First-principles data

## monoclinic hafnium oxide (space group P2₁/c, #14), Lu_Hf-Lu_Hf complex
r²SCAN results
remark: the host may rearrange around Lu_Hf–Lu_Hf(0)
metastable acceptor ionization energy (-/0): 0.42 eV